| compound | case | method | remark | activation energy E_a (reference: reactants adsorbed separately) [eV] |
|---|---|---|---|---|
| reaction Rh(cod)(Cp)* + H* → Rh(cod)* + CpH* on Rh(100) | cod: 1,5-cyclooctadiene | optB88-vdW//rev-vdW-DF2 | the same calculation in rev-vdW-DF2 missed its lab check; the path may rise further; only an estimate, as no saddle converged | 0.16 |